crystal, symmetry, theory, remark, energy of formation [eV/atom], experiment
Ti-Ni compound TiNi, "Pnma, orthorhombic", SOGGA11, doubtful: it relaxed to a cell whose proportions differ from the given one's by over 8%, -0.40, "TiNi (CsCl type, Pm-3m): formation enthalpy = -15.9 kcal/mol (298 K)"